compound	system	method	remark	ε(+4/+3) above E_V of bixbyite In2O3 [eV]
C on O's site near the interface of amorphous Al2O3 on bixbyite In2O3(001)	2.5 Å into the bixbyite In2O3 from interface 1	HSE06	one site in one model; one charge is only metastable; includes a wider rearrangement of the stack; this method missed its lab check	3.51